According to HSE06@PBE, the (11$\bar{2}$0) surface plane of CaF$_2$HfO$_2$ (R3m, rhombohedral) (7.4-Å-thick slab) has a theoretical lowest direct bandgap of 5.766 eV.
According to DFT (PBE), SSnTe (F$\bar{4}$3m, cubic) has an a of 11.26 Å, a calculated density of 5.184 g/cm3, a mean nearest-neighbour distance of 2.746 Å and a minimum interatomic distance of 2.617 Å.
At the DFT (r2SCAN) level, RhRu$_4$ (P6$_3$/mmc, hexagonal) shows an electronic DOS in a window of about ±0.4 eV centered on the Fermi energy of 0.931 states/eV per atom.
According to DFT (PBE), a neutral vacant iron site (next to 4 Ni and 8 Pt) in Fe$_2$Ni$_3$Pt$_3$ (P$\bar{4}$m2, tetragonal) (relative to the pure elements, supercell of 32 atoms) has a formation energy of 1.13 eV.
At the DFT (PBE) level, the (110) surface plane of Mg$_3$O$_4$Zn (P4/mmm, tetragonal) (8.5-Å-thick slab) shows an ionization potential (IP) of 4.88 eV.
At the DFT (r2SCAN) level, the (110) surface plane of B1 PbTe (13.9-Å-thick slab) shows an ionization potential (IP) of 4.97 eV. When PbTe (Fm-3m) is measured, the ionisation energy is 5 eV (sum of gap and electron affinity).
At the DFT (PBE) level, an antimony substitutional on silicon in GePt$_4$Si (C2/m, monoclinic) (1 out of 4) shows an a of 7.521 Å, a b lattice parameter of 4.003 Å, a c of 7.522 Å, a mean dopant–neighbour distance over the 8 closest atoms of 2.667 Å and a relative variation of the volume per atom of 3.359 %.
According to PET-OMAD-S (machine-learned potential), AgCl$_6$CsInK (F$\bar{4}$3m, cubic) has a formation energy per atom of -1.40 eV per atom.
According to SevenNet-l3i5 (machine-learned potential), the (010) surface plane of Al$_6$CoNi$_3$Ru$_2$ (Cmmm, orthorhombic) (12.5-Å-thick slab) has a surface energy per unit area of 1.66 J/m2.
According to SevenNet-0+D3(BJ) (machine-learned potential), MoSe2 (P21/m) (remark: doubtful) has a formation energy per atom of -0.73 eV per atom. Measurements on MoSe2 (P63/mmc) find a formation enthalpy of -234.4 kJ/mol, or -0.8098 eV/atom (298 K, fluorine combustion calorimetry).
At the DFT (r2SCAN) level, VSi2 (P3112) shows an a of 4.530 Å and a c of 6.325 Å.
According to RPBE, a (010) film of Al$_3$Cu$_2$ (parent-cubic {331} orientation, thickness of about 9 Å, with replacement of the outermost aluminum by tin) has a work function of 4.04 eV.
According to HSE06@PBE, the (110) surface plane of chalcopyrite MgN$_2$Si (I$\bar{4}$2d, tetragonal) (11.4-Å-thick slab) has a conduction band minimum below the vacuum level of 2.24 eV.
At the DFT (PBE) level, a (110) film of NaBi (about 7 Å thick ({100} on the underlying cubic axes)) shows an electronic DOS in a window of about ±0.2 eV centered on the Fermi energy of 0.918 states/eV per atom.
At the DFT (r2SCAN) level, P substituting for S (5-fold site) in Ba2CuHgS4 (P4/mmm) (1 in 16) (remark: doubtful) shows an electronic DOS in a window of about ±0.4 eV centered on the Fermi energy of 0.212 states/eV per atom.
According to vdW-DF-cx, VNbO4 (Imm2) (remark: doubtful: it includes the strain energy of another functional's geometry) has a formation energy per atom of -2.52 eV per atom.